DFT results

Within r²SCAN, tetragonal Cs2AmO4 [I4/mmm] is found to have a spacing between the uppermost valence band and the next one of like spin of 0.15 eV.

Within r²SCAN, orthorhombic HfVSi [Pnma] is found to have a CIELAB lightness L* of 76, an a* (CIELAB colour) of 1, a CIELAB b* (+ yellow, − blue) of 3 and a CIE 1976 a,b chroma of 4.

Within r2SCAN+rVV10, Ca2ZnBiAs [P21/m] is found to have an E_above_hull of 63 meV/atom, an atomisation energy per atom of 3.26 eV atom⁻¹, a D_calc of 5.10 g/cm³ and a formation energy with SOC of -0.903 eV atom⁻¹.

rhombohedral Zr6IrZn [R-3] was studied in r²SCAN, where its 4d-projected electron count per Zr site in the occupied bands equals 3.2, its centre of gravity of the occupied Zr 4d states with respect to the Fermi energy equals -1.55 eV, its 5d-projected electron count per Ir site in the occupied bands equals 7.9, its centre of gravity of the occupied Ir 5d states with respect to the Fermi energy equals -3.06 eV, its 3d-projected electron count per Zn site in the occupied bands equals 9.9 and its centre of gravity of the occupied Zn 3d states with respect to the Fermi energy equals -6.90 eV.

Within r2SCAN shifted to the HSE06 gap, Cu5O2(AsO4)2 [P-1] is found to have an E_onset (direct absorption, α = 1/μm) of 3.30 eV, a computed absorption onset energy minus bandgap of 0.22 eV, an E_onset (direct absorption, α = 10/μm) of 3.38 eV, an optical absorption coefficient for vertical transitions at a wavelength of 589 nm of 0.00 per μm and an ideal solar conversion efficiency of a 0.5 micron thick PV cell without phonon-assisted absorption of 2.1 %.

Within r2SCAN+rVV10, Na3AcNp2Te6 [C2/m] is found to have a μ_0M_s of 0.23 T.

Within r²SCAN, monoclinic YCuW2O8 [P2/c] is found to have a 4d-projected electron count per Y site in the occupied bands of 1.1, a centroid of the occupied Y 4d PDOS (E_VBM = 0) of -5.73 eV, a 3d-projected electron count per Cu site in the occupied bands of 9.7, a centroid of the occupied Cu 3d PDOS (E_VBM = 0) of -0.79 eV, a 5d-projected electron count per W site in the occupied bands of 3.1 and a centroid of the occupied W 5d PDOS (E_VBM = 0) of -6.64 eV.

monoclinic Ti4Nb2Ge3N3 [C2/c] was studied in r²SCAN, where its formation energy equals -1.1 eV atom⁻¹.

Within r2SCAN+rVV10, CeAm2Po3 [Immm] (remark: One compound that might be among its lowest competing phases, Ce2Po (structure by analogy, space group Pnma, with 36 atoms in its primitive cell), went uncalculated, so the energy above the hull may be too low) is found to have an E_above_hull of 0.0 meV/atom.

Sc2Cu2Zn15 [R-3m] was studied in r²SCAN, where its plasma frequency equals 4.09 eV, its rms band velocity at the Fermi level equals 5.05 ×10⁵ m/s, its ρ·λ equals 16.0 ×10⁻¹⁶ Ω m², its min. plasma freq. equals 3.83 eV, its plasma frequency along the direction where it is highest equals 4.55 eV and its electrical resistivity times electron mean free path (ρ·λ) for transport along the best axis equals 12.9 ×10⁻¹⁶ Ω m².

monoclinic Ca2AuGe [P21/m] was studied in r²SCAN, where its average volume per atom equals 25 Å3/atom.

tetragonal BaZrAs [P4/nmm] was studied in r2SCAN+rVV10, where its plasma frequency equals 1.80 eV, its rms band velocity at the Fermi level equals 3.11 ×10⁵ m/s, its ρ·λ equals 51.5 ×10⁻¹⁶ Ω m², its min. plasma freq. equals 1.76 eV, its plasma frequency along the direction where it is highest equals 1.82 eV and its electrical resistivity times electron mean free path (ρ·λ) for transport along the best axis equals 47.8 ×10⁻¹⁶ Ω m².

tetragonal ScPd7Si2 [I4/mmm] was studied in r²SCAN, where its real part of the dielectric function at 633 nm equals 4.1 and its ε″(633 nm) equals 27.

Within r²SCAN, tetragonal Ni9Al2Sn [P4/mmm] is found to have a net spin moment μS from a spin-orbit calculation of 2.20 μB per formula unit.

monoclinic Pd2Zn5 [C2/c] was studied in r²SCAN, where its volume-normalized absorption cross section of a small nanosphere in water (400–700 nm) equals 22 μm²/μm³ and its volume-normalized absorption cross section of a small nanosphere in water (700–1350 nm) equals 2.7 μm²/μm³.

Within r²SCAN, tetragonal La2MgAu4Sn3 [P-4m2] is found to have an interband imaginary permittivity ε″ at 0.5 eV of 62, an interband imaginary permittivity ε″ at 0.75 eV of 34, an interband imaginary permittivity ε″ at 1 eV of 27, an interband imaginary permittivity ε″ at 1.25 eV of 18, an interband imaginary permittivity ε″ at 1.5 eV of 18 and an interband imaginary permittivity ε″ at 2 eV of 18.

Within r2SCAN+rVV10, triclinic GaH2Br5 [P1] is found to have a ⟨q_Bader⟩(Ga) of 1.39 e, a ⟨q_Bader⟩(H) of 0.23 e and a ⟨q_Bader⟩(Br) of -0.37 e.

hexagonal FrPb(CO3)F [P-6m2] was studied in r²SCAN, where its valence-band hole effective mass within the ab plane equals 1.2 m_e and its c-axis hole mass mh,c equals 0.64 m_e.

Within r²SCAN, cubic Zr3Al3C [Fd-3m] is found to have a 4d-projected electron count per Zr site in the occupied bands of 3.0, a centre of gravity of the occupied Zr 4d states with respect to the Fermi energy of -2.00 eV, a 3p-projected electron count per Al site in the occupied bands of 2.3, a 2p-projected electron count per C site in the occupied bands of 3.2 and a centre of gravity of the occupied C 2p states with respect to the Fermi energy of -2.88 eV.

Within r2SCAN+U, trigonal FePdSbO6 [P-31c] is found to have a ⟨q_Bader⟩(Fe) of 2.01 e, a ⟨q_Bader⟩(Pd) of 1.52 e, a ⟨q_Bader⟩(Sb) of 3.05 e and a ⟨q_Bader⟩(O) of -1.10 e.

monoclinic Sr4Cu2Au5 [P2/m] was studied in r²SCAN, where its 3d-projected electron count per Cu site in the occupied bands equals 9.9, its centre of gravity of the occupied Cu 3d states with respect to the Fermi energy equals -2.74 eV, its 5d-projected electron count per Au site in the occupied bands equals 9.8 and its centre of gravity of the occupied Au 5d states with respect to the Fermi energy equals -4.66 eV.

tetragonal AuAs3Te4 [I4/mmm] was studied in r2SCAN+rVV10, where its formation energy equals 0.1 eV atom⁻¹.

Within r2SCAN+rVV10, monoclinic Ba3Si2As4 [C2/c] is found to have an effective mass of electrons at an angle of 23° to [10−1] of 0.23 m_e, an electron effective mass along b of 0.29 m_e and an effective mass of electrons at an angle of 20° to [101] of 0.53 m_e.

EuPdZn [Pnma] was studied in r²SCAN, where its formation energy equals -0.7 eV atom⁻¹.